compound	symmetry	system	theory	remark	result
Ni2Au3CuSn6	P-31c, No. 163	-	TASK	-	mean density of states in a window of roughly ±0.4 eV centred on EF 0.357 states/eV per atom
MgNi2	Pnma, No. 62	on the lattice of MgPd2	HISS	-	mean density of states in a window of roughly ±0.4 eV centred on EF 0.298 states/eV per atom; spin polarisation of the electronic states near the Fermi level -15.72 %; largest atomic spin magnetic moment 0.987 μB
Nb2MoReSe8	P3m1, No. 156	-2% biaxial strain in the (0001) plane	SCAN+rVV10	-	mean density of states in a window of roughly ±0.4 eV centred on EF 0.520 states/eV per atom; ΔE vs. the undeformed cell 12.23 meV per atom; mean in-plane normal stress in the tension-positive convention -4.351 GPa
MnPd11	Immm, No. 71	no spin	DFT-r2SCAN	-	mean density of states in a window of roughly ±0.4 eV centred on EF 1.602 states/eV per atom
Pt4Co4Si3Ge	Pm	-	N12	-	mean density of states in a window of roughly ±0.4 eV centred on EF 0.689 states/eV per atom; spin polarisation of the electronic states near the Fermi level -30.27 %; largest atomic spin magnetic moment 0.857 μB
WVO4	I41md	-1.5% uniaxial strain along [100]	WC	-	mean density of states in a window of roughly ±0.4 eV centred on EF 0.393 states/eV per atom
MnCo2Pt8	C2/m, No. 12	-3% biaxial strain in the (100) plane	DFT-r2SCAN	-	mean density of states in a window of roughly ±0.4 eV centred on EF 0.780 states/eV per atom; spin polarisation of the electronic states near the Fermi level -18.09 %; largest atomic spin magnetic moment 3.910 μB
TiNbSi4	C2/m	-	WC	-	mean density of states in a window of roughly ±0.4 eV centred on EF 0.425 states/eV per atom
AlVO3	C2/m	spins 120° spiral	DFT (LDA)	-	mean density of states in a window of roughly ±0.4 eV centred on EF 0.549 states/eV per atom; largest atomic spin magnetic moment 1.156 μB; relative energy (FM start = 0) 45.22 meV per V atom
Ti5NbNi6	Immm, No. 71	-	rVV10	-	mean density of states in a window of roughly ±0.4 eV centred on EF 1.012 states/eV per atom
FeMoCo16	C2/m	-	DFT-HSE06	-	mean density of states in a window of roughly ±0.4 eV centred on EF 0.318 states/eV per atom; spin polarisation of the electronic states near the Fermi level 1.49 %; largest atomic spin magnetic moment 3.260 μB
Li2GaMnSe4	P2/m, No. 10	no spin	N12	-	mean density of states in a window of roughly ±0.4 eV centred on EF 0.855 states/eV per atom
ordered Zr0.75Ti0.25CoGe	Pm, No. 6	-	DFT-PBEsol	-	mean density of states in a window of roughly ±0.4 eV centred on EF 0.744 states/eV per atom
Cu2PbSeTe2	Cmc2_1, No. 36	-	DFT-r2SCAN	-	mean density of states in a window of roughly ±0.4 eV centred on EF 0.641 states/eV per atom
ordered FePd6Zn0.5Hg0.5	I4/mmm, No. 139	no spin	DFT-PBEsol	-	mean density of states in a window of roughly ±0.4 eV centred on EF 1.538 states/eV per atom; E − EFM (reference started ferromagnetic) 1261 meV per Fe atom
MgCu5S5Se	P3m1, No. 156	-	HSE03	-	mean density of states in a window of roughly ±0.4 eV centred on EF 0.563 states/eV per atom
CuMn2O4	Fd-3m, No. 227	spins parallel	DFT (LDA)	-	mean density of states in a window of roughly ±0.4 eV centred on EF 0.386 states/eV per atom; spin polarisation of the electronic states near the Fermi level -90.79 %; largest atomic spin magnetic moment 2.277 μB
Cd2Sn2HgTe5	P-1, No. 2	P-1 order with 56% unlike pairs	DFT-PBEsol	-	mean density of states in a window of roughly ±0.4 eV centred on EF 0.277 states/eV per atom; energy difference ΔE with respect to the C2/m ordered configuration -0.504 meV per atom
LaCuSe3	R-3c	-	DFT-HSE06	-	mean density of states in a window of roughly ±0.4 eV centred on EF 0.292 states/eV per atom
mu-Nb6Co7	R-3m	-	MS1	-	mean density of states in a window of roughly ±0.4 eV centred on EF 0.881 states/eV per atom; spin polarisation of the electronic states near the Fermi level 12.20 %; largest atomic spin magnetic moment 1.646 μB
In5BP6	C2/m, No. 12	at 10 GPa	DFT-r2SCAN	-	mean density of states in a window of roughly ±0.4 eV centred on EF 0.293 states/eV per atom
Ca3FeNb2O9	P-3m1, No. 164	-	DFT-PBEsol	-	mean density of states in a window of roughly ±0.4 eV centred on EF 0.160 states/eV per atom; spin polarisation of the electronic states near the Fermi level -86.22 %; largest atomic spin magnetic moment 3.567 μB
WPo3Se8	R-3m, No. 166	-	r²SCAN+rVV10	doubtful: the average over energy may be far from the value at the Fermi level itself, and can even change the other way	mean density of states in a window of roughly ±0.4 eV centred on EF 0.357 states/eV per atom
ordered VPtSe2.5Te1.5	P3m1, No. 156	spins alternating (0001) planes	DFT (LDA)	-	mean density of states in a window of roughly ±0.4 eV centred on EF 0.576 states/eV per atom; largest atomic spin magnetic moment 1.343 μB